First-principles data

We ran r2SCAN+rVV10 on Ca4Ti3O10 in the Ruddlesden-Popper structure ((001) film at +2% biaxial strain, space group Pc) (remark: not checked against measurements; the Ruddlesden-Popper cell can't hold tilts that may lower it) and found that its strain energy relative to the unstrained cell is 119.6 meV per formula unit and its mean in-plane stress (positive for tension) is 4.1 GPa.

When perovskite (SrTiO3)_8 containing 4 substitutional Ba at Sr positions (one quasi-random cell, (111) film at 0% biaxial strain, space group Cc) is calculated with r2SCAN+rVV10 (remark: not checked against measurements; for one orientation of the dopants), the strain energy relative to the unstrained cell is 0.0 meV per formula unit and the mean in-plane stress (positive for tension) is -0.1 GPa.

When perovskite NaTaO3 ((110) film at +2% biaxial strain, space group Pna21) is calculated with DFT (LDA) (remark: not checked against measurements), the strain energy relative to the unstrained cell is 30.7 meV per formula unit and the mean in-plane stress (positive for tension) is 5.0 GPa.